Calculated properties

We ran r2SCAN + spin-orbit coupling on BaSr3Si2 in Pmc21 (remark: The undoped crystal's own electrons and holes change the coefficient by 10 μV/K or more up to 10¹⁹ per cm³ at 600 K and up to 10²⁰ at 900 K, and the second set's often at heavier doping and lower temperature too. Those values, of which some even have their sign reversed, hang on the gap, and on giving electrons and holes the same relaxation time. r2SCAN usually makes a gap too narrow. HSE06 gives these bands a gap of 0.56 eV) and found that its intrinsic Seebeck coefficient at 300 K is -93 μV K⁻¹, its intrinsic Seebeck coefficient at 600 K is -101 μV K⁻¹ and its intrinsic Seebeck coefficient at 900 K is -134 μV K⁻¹.